Sr5Se4Te [I4/m] by PBEsol (remark: doubtful) → electron effective mass m* 0.37 m_e
BS [P-3m1] by HSE06+D3 → mean atomic volume 14.0 A^3/atom
Mg2Ti3Ag intermetallic [P4/mmm, No. 123] by r2SCAN+D3(BJ)-ATM (remark: doubtful) → total magnetic moment per atom 0.23 μB per atom
SrAg2Zn2 intermetallic [I4/mmm, No. 139] by SevenNet-l3i5 (machine-learned potential) (remark: doubtful: it relaxed to a cell whose proportions differ from the given one's by over 8%; without LO-TO splitting) → highest optical phonon frequency at Γ 163 cm-1
GeHfO8Sn2 [Immm, No. 71] by DSH → computed minimum direct band gap 4.547 eV
strontium thorium chloride (SrThCl6) [R-3, No. 148], +2.25% shear strain between [11-20] and [0001] by r2SCAN (remark: without LO-TO splitting) → highest optical phonon frequency at Γ 302 cm-1
D022 NbAl3 [I4/mmm] by LDA → lowest zone-center optical phonon frequency (negative if imaginary) 174.4 cm-1
cadmium tin selenide (CdSn3Se4) [P4/mmm, No. 123], +1.5% shear strain between [100] and [001] by LDA → computed band gap 0.00 eV